1. amorphous Si51Y19Mg18B12 oxynitride with 18% N: r2SCAN meta-GGA (remark: a learned potential made the glass) total dielectric constant (electronic + ionic) 8.83
2. amorphous Se₆₁S₂₀Sb₁₃As₆: r²SCAN+rVV10 (remark: a learned potential made the glass) mass per unit volume 4.209 g/cm^3, tensile modulus 14.7 GPa, average bond length 2.425 Å, formation energy E_f -0.00136 eV/atom
3. amorphous Al₂O₃-P₂O₅ (molar ratio 77:23): r2SCAN meta-GGA (remark: a learned potential made the glass) total dielectric constant (electronic + ionic) 6.86
4. amorphous SiO₂-Li₂O-ZnO (molar ratio 79.3:14.9:5.7): r²SCAN with HSE06's shift (remark: a learned potential made the glass) computed Eg (Tauc) 6.00 eV, RI at 633 nm 1.516
5. amorphous As24Si13Ge6Se57: HSE06 hybrid DFT (remark: a learned potential made the glass) computed electronic gap not counting tail states 2.46 eV
6. amorphous ZnO-doped In₂O₃ (23 mol% ZnO): r2SCAN meta-GGA (remark: a learned potential made the glass) total dielectric constant (electronic + ionic) 15.9
7. amorphous Te₆₃Ge₂₂Si₈Se₇: r²SCAN+rVV10 (remark: a learned potential made the glass) mass per unit volume 5.009 g/cm^3, tensile modulus 19.1 GPa, average atomic coordination 2.61, average bond length 2.605 Å, formation energy E_f 0.0116 eV/atom
8. amorphous Hf₀.₅₄Mg₀.₃₈Sr₀.₀₈O₁.₄₁N₀.₀₉: r²SCAN+rVV10 (remark: a learned potential made the glass) mass per unit volume 7.224 g/cm^3, tensile modulus 130 GPa, average cation coordination number 5.74, average bond length 2.130 Å, formation energy E_f -3.31 eV/atom